First-principles data

| formula | space group | system | functional | Δr(K) from the lattice site, q = 0 [angstrom] |
|---|---|---|---|---|
| ZnInGaO4 | R3m, #160 | Ga-site K (KGa) | DD-RSH-CAM | 0.03 |